r2SCAN+rVV10 gives strontium bromide iodide (Pbcm) an average volume per atom of 35.6 Å³/atom.
HSE gives SnO(OH)2 (Cm) a calculated Eg of 4.55 eV.
r2SCAN+rVV10 predicts that bismuth copper oxytelluride (P4/nmm) has an average volume per atom of 19.2 Å³/atom.
r2SCAN+U gives vanadium(II) fluoride (P2₁2₁2) (remark: the magnetic order is undecided) a magnetic moment per atom of 0.00 μB per atom.